Calculations on C interstitial in a stack of monoclinic HfO2(010) between two TiN(001) electrodes with 7.5 more O per nm² (interface #1, 0.7 Å from the electrode's outermost atomic layer, 9.4×10¹³/cm²) with PBEsol (remark: one site in one model; not checked against measurements) yield a formation energy at the electrode's Fermi level (against graphite) of 1.26 eV.
With HSE06 (relaxed in HSE06), we obtain for substitutional F on the O site in amorphous In-Zn-O (In:Zn = 1:2) (at an O site originally bonded to Zn at 1.95 Å, In at 2.15 Å, In at 2.23 Å, Zn at 2.46 Å, In at 2.48 Å) (remark: a learned potential made the glass; not checked against measurements; one site in one model) a Fermi level, counted upwards from the conduction band minimum, at which the ion takes two electrons and parts into a neutral O vacancy and a distant ion (charge +1) of 1.20 eV.
With TASK, we obtain for the Cl-decorated V_S near the interface between amorphous Al2O3 and monolayer MoS2 (1.5 Å from interface 1 in monolayer MoS2) (remark: one site in one model; one charge is only metastable; the same calculation in HSE06 missed its lab check) a CTL (0/-1) referenced to the VBM of single-layer MoS2 of 1.83 eV.
Calculations on vacancy-mediated migration of magnesium in hafnium (Hf) (#194) (replacing hafnium, with a hafnium-site vacancy as its partner) with optB86b-vdW on r2SCAN geometries (remark: not checked against measurements) yield a migration energy in the (001) plane of 0.90 eV, an E_m (3D), upper bound of 1.00 eV, a peak energy of the highest impurity–vacancy exchange step, measured from the most strongly bound impurity–vacancy pair of 0.81 eV and an impurity–vacancy binding energy (positive if attractive) of 0.02 eV.
Calculations on the Al(CH3)F2* fragmentation step giving AlF2* + CH3* on an Mo(110) slab with harmonic transition-state theory on r2SCAN+rVV10//rev-vdW-DF2 (remark: the same calculation in rev-vdW-DF2 missed its lab check on barriers; no saddle, as the path falls straight to the products) yield a log10 of the forward rate constant in s⁻¹ at 200 °C of 10.2, a log10 of the forward rate constant in s⁻¹ at 300 °C of 10.4, a log10 of the forward rate constant in s⁻¹ at 400 °C of 10.6 and a lg(k_rev/s⁻¹) at 300 °C, site-normalised, unit coverages of 7.9.
With HSE06 + one-dimensional multiphonon theory, we obtain for Ni on Zr's site in monoclinic ZrO2 (P21/c) (net spin 2 μB at charge 0 and 1 μB at charge -1) (remark: the same atoms are lower as another defect; the host also self-traps holes; from an extrapolated curve; near or past the s-wave limit, so it only shows fast capture; such values missed their lab check badly, and real capture can be far faster) a direct nonradiative multiphonon hole capture cross section at T = 300 K, initial charge state -1 of 2.6e-13 cm², a direct nonradiative multiphonon hole capture cross section at T = 150 K, initial charge state -1 of 5.7e-13 cm², a direct nonradiative multiphonon hole capture cross section at T = 450 K, initial charge state -1 of 1.6e-13 cm², a hole capture coefficient C_p at 300 K by direct multiphonon capture, initial charge state -1 of 1.7e-06 cm³/s and an activation energy of the hole capture cross section near 300 K for charge state -1 of -0.03 eV.
With r²SCAN, we obtain for a Zn atom (bonded to 4 O; 3.94 Å from the defect) at an O vacancy holding two H (charge 0; as two H on metals; the missing O was bonded to 4 Zn; nearest metals Zn at 1.7 Å, Zn at 2.0 Å, Zn at 2.1 Å, Zn at 2.6 Å and In at 3.1 Å) in amorphous oxide of In and Zn in the atomic ratio 1:5 (remark: not checked against measurements; a learned potential made the glass; with the core hole its sign may differ) an initial-state zinc 1s core-electron binding energy minus its mean value in the film without defects of -0.04 eV and a Zn 1s binding energy shift without final-state effects, relative to the same atom in the absence of the defect of 0.01 eV.
With r2SCAN on HSE06 geometries, we obtain for the Zr_Al–Zr_Al center in wurtzite aluminum nitride (charge -1, spin 1/2, about Cs symmetry, nucleus: Zr with 5 N at 2.10 to 2.79 Å, part of the defect, 2.79 Å from the atom with the most spin) (remark: not checked against measurements) a ⁹¹Zr nuclear quadrupole coupling constant (NQCC) of -28.0 MHz.
With r²SCAN, we obtain for zirconium carbide (ZrC) (#225) (tensile loading in the [110] direction, uniaxial stress state) (remark: past the first instability in r2SCAN) a shortest interatomic distance d(Zr–C) at the highest stress for pairs that were neighbours before straining of 2.23 angstrom and a max. Zr-C interatomic distance at max. stress (zero-strain neighbor list) of 2.70 angstrom.
Calculations on an O atom (bonded to 1 In and 2 Ga; 3.66 Å from the defect) at an O vacancy with one H 3.7 Å away (charge -1; as H on metal; the missing O was bonded to 1 In, 1 Ga and 1 Zn; the metals nearest to the vacant site are In at 2.2 Å, In at 2.6 Å, Ga at 3.3 Å, Zn at 3.6 Å and Ga at 3.8 Å) in amorphous 2:1:1 indium-gallium-zinc oxide with r²SCAN (remark: such values missed their lab check; a learned potential made the glass; it may ionize in a larger cell; metals trap two of the electrons, and in HSE06 such forms are almost never as stable as charge +1; includes a lasting rearrangement of the glass) yield a C_Q (e²qQ/h) of ¹⁷O of 5.46 MHz and an EFG tensor asymmetry of 0.82.
With CCSD(T)//ωB97X-D3(BJ), we obtain for the gas-phase dissociative electron attachment e⁻ + MgCp(SMe) → MgCp⁻ + SMe (remark: not checked against measurements) a thermochemical threshold at 0 K of 2.34 eV.
Calculations on F at the Σ3 (111)[1-10] symmetric tilt grain boundary (coherent twin) in fcc Ir (substituting for Ir, 1.3 solute atoms per nm²) with r²SCAN yield a nearest-neighbor F-Ir distance (shortest) of 2.38 angstrom, a Bader charge of the F solute of -0.67 e and an expansion normal to the boundary relative to the clean boundary of -0.02 angstrom.